First-principles data

r²SCAN ΔSCF on r²SCAN+rVV10 geometries run on bare TiN(100), Cl atom (in Cl3Si; bonded to Si; one of 2 alike) of the adsorbed product of the step Si2Cl6 → SiCl3* + SiCl3* (SiCl3 = trichlorosilyl), coverage 0.86 per nm² (remark: not checked against measurements; the product may have lower forms; a charge-transfer final state, so the main line may lie higher) finished: Cl 2p3/2 binding energy shift relative to Cl bonded to Si in gas-phase Si2Cl6 (work function of the adsorbate-free surface added) = -3.83 eV, electronic relaxation part of the work-function-corrected chlorine 2p3/2 XPS shift vs. Cl attached to Si in Si2Cl6 vapour (Φ of the adsorbate-free surface added) = -1.73 eV
HSE06 ΔSCF on r²SCAN+rVV10 geometries run on α-cristobalite SiO2(101) with 2.4 OSiMe3 and 2.4 OH per nm², Cl atom (bonded to Al; one of 2 alike) of intact adsorbed AlMeCl2, coverage 0.61 per nm² (remark: not checked against measurements; one of several forms of this termination) finished: core-level Cl 2p3/2 binding-energy shift (relative to Cl bonded to Al in gaseous AlMeCl2) = -2.29 eV
r²SCAN ΔSCF on r²SCAN+rVV10 geometries run on clean hexagonal La2O3(0001), Cl atom (bonded to 3 La of the surface) of reacted SiMe3Cl (split into C3H9Si (on O) and Cl (on La)), at a coverage of 0.83/nm² (remark: not checked against measurements; other products may be lower; a little less sure, as it converged slowly) finished: Cl 2p3/2 binding energy shift relative to Cl bonded to Si in gas-phase trimethylchlorosilane = -2.96 eV, final-state (screening) part of the Cl 2p3/2 shift (relative to Cl bonded to Si in gaseous SiMe3Cl) = -1.55 eV
RPBE ΔSCF on r²SCAN+rVV10 geometries run on clean Ta(110), Cl atom (bonded to 3 Ta of the surface) of reacted ClF3 (split into Cl (on Ta) and 3 × F (on Ta)), at a coverage of 0.81/nm² (remark: not checked against measurements; other products may be lower) finished: XPS chemical shift of Cl 2p3/2 vs. Cl bonded to 3 F in ClF3(g) (adsorbate-free surface work function added) = -8.13 eV